First-principles data

1. argutite (GeO$_{2}$), Ge-site Ce, dopant-favourable growth limit, (Δμ_Ce, Δμ_Ge) = (-8.97, -3.25) eV with respect to the elements: r²SCAN with HSE06 band edges (remark: not checked against measurements) formation energy at the VBM for charge state 0 3.63 eV, formation energy at the VBM for charge state -1 7.91 eV, ΔH$_{f}$ (E$_{F}$ = E$_{VBM}$ + E$_{g}$/2) 3.63 eV